Calculated properties

Mg₂Pd₅GeSi₂ (space group P4/mbm) / r²SCAN / plasma frequency: 3.86 eV / rms Fermi velocity: 4.94 ×10⁵ m/s / resistivity times mean free path: 17.8 ×10⁻¹⁶ Ω m² / lowest plasma frequency: 3.64 eV / highest plasma frequency: 4.26 eV / resistivity times mean free path along best axis: 16.3 ×10⁻¹⁶ Ω m²
MgRhTeO6 (space group P-31c) / r²SCAN / mean spins with what they induce (Rh): 1 μB
CsFeP2S7 (space group C2) / r²SCAN+rVV10 / energy above hull: 6 meV/atom / cohesive energy: 3.72 eV/atom / density: 2.88 g/cm³
Ni₅Rh₆Ir (space group Cmmm) / r²SCAN / volume: 12.7 Å³/atom
Sr₃Sc₂HfAs₆ (space group C2/m) / r²SCAN+rVV10 / electrons per atom (filled shells, Sc 3d): 1.7 / electrons per atom (filled shells, Hf 5d): 2.7 / electrons per atom (filled shells, As 4s): 1.7 / band centre from the Fermi level (filled shells, As 4s): -9.71 eV / electrons per atom (filled shells, As 4p): 4.3 / band centre from the Fermi level (filled shells, As 4p): -1.59 eV
Ba₆S₅ (space group C2/m) / r²SCAN+rVV10 / resistivity times mean free path along worst axis: 62.4 ×10⁻¹⁶ Ω m² / spin polarisation of current: -1 %
Sc4Pt3Cu (space group Pm) / r²SCAN / mean interband ε2 from 800 to 2500 nm: 38
TlBa2O3Br (space group P4/nmm) / r²SCAN / nearest neighbours (Tl–O): 2.18 Å / nearest neighbours (Ba–O): 2.48 Å / nearest neighbours (Ba–Br): 3.35 Å
Ti₅Ru₆Sn (space group Immm) / r²SCAN / shear modulus: 119 GPa / Young's modulus: 305 GPa / Poisson ratio: 0.28 / density: 9.05 g/cm³ / hydrostatic bulk modulus: 228 GPa / universal anisotropy index: 0.15
C₈H₁₀CuNS (space group R3) / r²SCAN + SOC / valence spin splitting: 45 meV / valence spin splitting coefficient α: 0.20 eV Å / conduction spin splitting: 0.00 meV
K₂Cd₃F₈ (space group C2/m) / r²SCAN / mean Bader charge (K): 0.91 e / mean Bader charge (Cd): 1.48 e / mean Bader charge (F): -0.78 e
Nb₁₂NiAl₃ (space group Pmmm) / r²SCAN / field gradient Vzz (Ni): 0.38 ×10²¹ V/m² / field gradient's asymmetry (Ni): 0.07 / quadrupole coupling size (Ni): 1.48 MHz / highest NQR line (Ni): 0.738 MHz
Na₂GeS₃ (space group P2₁/c) / r²SCAN / gap slope with pressure: 59.8 meV/GPa / calculated gap slope with log volume: -1.25 eV / calculated least direct gap slope with log volume: -1.25 eV / hydrostatic bulk modulus: 20.9 GPa
MgCd2Se3 (space group Imm2) / r²SCAN+rVV10 / electron density of states mass: 0.15 m_e / effective density of conduction states at 300 K: 1.5e+18 per cm³ / distance to the next conduction band: 2.72 eV / hole mass: 0.85 m_e / hole density of states mass: 1.5 m_e / effective density of valence states at 300 K: 4.7e+19 per cm³
(VO)₂(SeO₃)₂·5H₂O (space group C2/c) / r²SCAN+U+rVV10 / Curie Weiss temperature: -3.3 K
MgZn₄Ga₂ (space group P1̄) / r²SCAN / electrons per atom (filled shells, Zn 3d): 10 / band centre from the Fermi level (filled shells, Zn 3d): -7.87 eV / electrons per atom (filled shells, Ga 4s): 1.6 / band centre from the Fermi level (filled shells, Ga 4s): -6.30 eV / electrons per atom (filled shells, Ga 4p): 3.1 / band centre from the Fermi level (filled shells, Ga 4p): -3.28 eV